1. fcc Cu(111)/Cu(111) interface with 12 × 10¹⁴ B atoms/cm² between the two sides, lower layer first, close-packed directions parallel, aligned electrodes: PBEsol (remark: the same calculation in r2SCAN missed its lab check; an idealized interface; a lower structure may exist) W_sep (weakest cleavage plane) 2.64 J/m2
2. CH2OH adsorbate on the Mo(321) slab with a pre-existing adlayer of 2.4 Cp rings/nm², lateral cell area: 1.67 nm²: optB88-vdW//rev-vdW-DF2 (remark: the same calculation in rev-vdW-DF2 missed its lab check on clean surfaces; the layer has a lower arrangement that the search missed) energy of formation from CH4(g), H2O(g) and H2(g) 0.88 eV
3. melt-quenched amorphous InGaZnO4 (quench rate 3 K/ps), O atom (neighbours Zn at 1.97 Å (which has 4 O), In at 2.10 Å (6 O), In at 2.27 Å (5 O), In at 2.45 Å (6 O)), defect-free, melt-quenched sample 8, broadened by 1 eV, energy scale aligned to the experimental peak of ZnO: r2SCAN with a full core hole (remark: not checked against measurements; a learned potential made the glass) O K-edge XAS peak cross-section (1st of 4 peaks) 0.95 Mb, maximum cross-section σ_max of O K-edge absorption peak 2 of 4 0.85 Mb, O K-edge XANES peak cross-section (peak 3 of 4) 0.41 Mb, oxygen K-edge X-ray absorption cross section at peak 4 of 4 0.34 Mb
4. aqueous conversion of [Ti(C10H14N2O8)(H2O)2]²⁺ (dodecahedral, singlet, ligand bound by 2 amine N and 4 carboxyl O, protonated at carboxyl O ×2) to [Ti(C10H14N2O8)(H2O)]²⁺ (pentagonal bipyramidal, singlet, ligand bound by 2 amine N and 4 carboxyl O, protonated at carboxyl O ×2), balanced by liquid water; ligand, in any protonation state: ethylenediaminetetraacetate: LC-ωPBE-D3(BJ)/SMD//B3LYP-D4 with no outer waters (remark: not checked against measurements) standard free energy change ΔG° at 25 °C -14.5 kJ/mol
5. association complex formed by WCl5 and Al(C2H5)3 in the gas phase before they exchange ligands to yield W(C2H5)Cl4 and Al(C2H5)2Cl, doublet spin state: PBE0-D3(BJ)//ωB97X-D3(BJ) (remark: not checked against measurements; strong spin-orbit coupling is left out) enthalpy relative to the separated reactants at 298 K -42.5 kJ/mol
6. MoCl5 adsorbed on Si-terminated tetragonal MoSi2(112) precovered with 4.8 Cl per nm², 1.24 nm² cell: rev-vdW-DF2 (remark: the surface itself rearranges; the layer rearranges into a higher form than its reference, and a lower one may exist; it may split as it lands) adsorbate net charge from Bader charge analysis -1.31 e, change in work function due to adsorption 0.20 eV, harmonic ν_max of the adsorbate 352 cm^-1
7. an O vacancy in amorphous In-Ga oxide (In:Ga = 1:2), mean over sites: r2SCAN + transition-state theory (remark: a learned potential made the glass; not checked against measurements; leaves out hops that are too fast for the theory, which lowers the mean) log10 of the vacancy jump rate in Hz at 100 °C, lowest-barrier jump, charge state +2 3.0, log10 of the vacancy jump rate in Hz at 250 °C, lowest-barrier jump, charge state +2 5.7, log10 of the vacancy jump rate in Hz at 400 °C, lowest-barrier jump, charge state +2 7.3
8. Hf(NMe2)4 adsorbed on InP(100)-(2×2), ending in P dimers with one H each, coverage 0.72 × 10¹⁴ cm⁻², molecular state: rev-vdW-DF2//r2SCAN+rVV10 (remark: not checked against measurements) adsorption energy E_ads (negative = exothermic) -0.87 eV
9. In diffusion along the Σ7 (21-30)[0001] symmetric tilt grain boundary in hcp Ru: r2SCAN (remark: this method missed its lab check; may depend on the cell's width) E_a along [4-510], with any defect formation energy included 4.54 eV, change in diffusion activation energy from bulk to boundary (direction of lowest activation energy) -1.24 eV, ΔQ + E_seg for the direction of lowest activation energy, with ΔQ = Q_gb − Q_bulk -3.05 eV
10. hydroxylated (-111) face of monoclinic-phase HfO2 with singly coordinated OH at 2.3 nm⁻² and bridging OH at 2.3 nm⁻², band of the O-H stretch of hydrogen-bonded OH bonded to two Hf (one mode per cell) at the reacting site after the step OH* + MeSO3H → O3SMe* + H2O, A_cell = 1.3 nm²: r2SCAN+rVV10 (remark: not checked against measurements; the product may have lower forms) absolute IR intensity A per cell (E-field perpendicular to the surface) 74 km/mol
11. the gas-phase ligand exchange RuCl4 + Zn(C2H5)2 → Ru(C2H5)Cl3 + Zn(C2H5)Cl: PBE0-D3(BJ) on a saddle from the learned potential OrbMol-v2 (remark: not checked against measurements; DFT didn't confirm this saddle; a ground state's spin is unsure) electronic energy of the singlet transition state relative to the separated reactants -22.3 kJ/mol
12. Al(CH3CH(CH2)CH3)(dmap) adsorbed on Al/Cu-terminated θ-CuAl2(101), dmap: 1-dimethylamino-2-propoxide: rev-vdW-DF2 adsorbate net charge from Bader charge analysis 0.31 e, ΔWF on adsorption, 1.88 nm² per adsorbate -1.17 eV, harmonic ν_max of the adsorbate 3058 cm^-1
13. amorphous InGaO_x (In/Ga = 2/1), In atom (bonded to 6 O; 2.57 Å from the defect) at interstitial H (charge +1; as a hydroxyl; nearest metals In at 2.3 Å, In at 2.6 Å, In at 2.7 Å, In at 2.7 Å and Ga at 3.0 Å): r2SCAN (remark: not checked against measurements; a learned potential made the glass; without the cell's charged background, about 0.2 eV higher per unit of positive charge; with the core hole its sign may differ) In 1s XPS binding energy shift (initial-state approximation) referenced to the mean of all In sites in the defect-free film 0.06 eV, initial-state In 1s core-level binding energy shift relative to the same atom in the defect-free structure 0.00 eV
14. monoclinic P21/c phase of ZrO2 with 3.12 cat.% Sr, a compensating O-vacancy site fraction of 1.56% and an uncompensated one of 3.12%, unstressed, disorder represented by a single Zr31SrO61 quasirandom cell: LDA (remark: not checked against measurements; the gap is narrow, which makes responses unsure) orientationally averaged static dielectric constant, clamped cell 21.0, orientationally averaged ε_∞ 6.42, smallest principal component of the clamped static dielectric tensor 17.0, intermediate principal low-frequency dielectric constant at constant strain, ionic plus electronic 21.1, highest principal static relative permittivity at constant strain 25.0
15. the product complex of the gas-phase ligand exchange SnHCl3 + AlH3 → SnH2Cl2 + AlH2Cl, singlet: ωB97M-V//ωB97X-D3(BJ) (remark: not checked against measurements) enthalpy relative to the separated reactants at 298 K -146.0 kJ/mol
16. monoclinic gallium sesquioxide, Si-C pair (SiGa–CO), charge 0, spin 1/2, on the Ga site with 4 O at a mean 1.84 Å and the O site with 3 Ga at a mean 1.87 Å, about C1 symmetry, nucleus: O with 3 Ga at 1.85 to 1.94 Å, 2.97 Å from the atom with the most spin: HSE06 oxygen-17 hyperfine interaction tensor eigenvalue closest to zero -5.82 MHz, intermediate-magnitude principal value of the ¹⁷O hyperfine tensor -5.86 MHz, ¹⁷O HFC principal value A_ii (greatest in magnitude) -18.6 MHz, core-polarization contribution to the ¹⁷O isotropic hyperfine coupling constant 3.29 MHz
17. Ca/Zr co-doped SrTiO3 perovskite (1 Ca replacing Sr and 1 Zr replacing Ti per 8 f.u.), single stress-free SQS cell, P1, axes a_pc ≤ b_pc ≤ c_pc: r2SCAN+rVV10 (remark: not checked against measurements; the perovskite cell's tilts and polarity may come from its cation order; omits the quantum motion that keeps real SrTiO3 non-polar; includes local shifts around the defects) mean Ti polar displacement ⟨u_a⟩ 0.062 angstrom, polar displacement parallel to b averaged over titanium sites 0.050 angstrom, avg. Ti polar shift ∥ c 0.080 angstrom
18. In2O3:Pb (Ia-3, [Pb] = 4.8×10²⁰ cm⁻³, 1.56% of In sites), r2SCAN cell dimensions of the dopant-free crystal, periodic neutral dopants on 6-coordinate sites with O ligands, local point group 2, spin-orbit effects excluded: LAK on r2SCAN geometries (remark: not checked against measurements; another form is close in energy, and other methods may prefer it) Fermi energy above the conduction band edge for jellium doping of the pure host to the same electron density 0.814 eV
19. nitrided 4H-SiC/SiO2 stack with (0001) and (000-1) interfaces, O atom (bonded to 2 Si at 1.63 to 1.64 Å with an angle of 119°; 3.6 Å from the defect's centre; 0.9 Å into the amorphous SiO2 from the interface at the Si face (0001) of 4H-SiC) at interstitial H (charge -1; 3.1 Å into the amorphous SiO2 from the interface at the Si face (0001) of 4H-SiC) in a stack: r2SCAN ΔSCF on HSE06 geometries (remark: atoms' shifts narrowly missed their lab check; one small model of the interface) ΔE_B(O 1s) referenced to the average line position inside the a-SiO2 layer without the defect -1.31 eV
20. non-crystalline Si3N4 functionalized with NH2 at 4.3 groups/nm² and NH at 4.3 groups/nm², C atom (in a molecule with no bond to the surface; bonded to 3 H and C) of intact adsorbed EtOH, at a coverage of 0.86/nm²: r2SCAN ΔSCF on r2SCAN+rVV10 geometries (remark: its lab check passed, but had no case like this; one small patch, and a learned potential made the glass; the surface is metastable, as it has a lower form) C 1s binding energy (referenced to the vacuum level of the adsorbate-free surface, calibrated to one measured line) 289.30 eV
21. gaseous Zr(NMe2)3(O2CH)⁻, doublet, anion of: tris(dimethylamido)(formato)zirconium: ωB97X-D3(BJ) (remark: the ion is at best metastable) zero-point energy 7.217 eV
22. interstitial H in amorphous In-Sn oxide (In:Sn = 1:1), charge +1, as a hydroxyl whose O is bonded to Sn at 2.21 Å, In at 2.28 Å, In at 2.29 Å, with the next O 1.83 Å from H: r2SCAN (remark: a learned potential made the glass; this method's wavenumbers just missed their lab check) harmonic ν(O-H) 3280 cm^-1, length of the O–H bond 0.988 angstrom, Bader charge of the hydrogen atom 0.61 e
23. the gas-phase protolysis AlH(CH3)2 + PH3 → Al(CH3)2(PH2) + H2: ωB97X-D3(BJ) R_Al–H (reacting bond in reactant 1) 1.59 angstrom, first-reactant Mayer bond order for the Al–H bond that undergoes reaction 0.94, Al Hirshfeld charge (first reactant) 0.55 e, length of the reacting H–P bond in the second reactant 1.42 angstrom, Mayer bond order (MBO) of the reactive H–P bond in the second reactant 0.98
24. amorphous In-Ga-Zn oxide (In:Ga:Zn = 2:1:3), O atom (bonded to 3 In and 1 Ga; 2.84 Å from the defect) at an O vacancy holding two H (charge 0; as two H on metals; the missing O was bonded to 1 Ga and 3 Zn; nearest metals Zn at 1.9 Å, Zn at 2.0 Å, Zn at 2.5 Å, Ga at 3.2 Å and Zn at 3.3 Å): r2SCAN (remark: such values missed their lab check; a learned potential made the glass; the sign means little, as η is near 1) oxygen-17 quadrupolar coupling C_Q -3.19 MHz, η (EFG) 0.98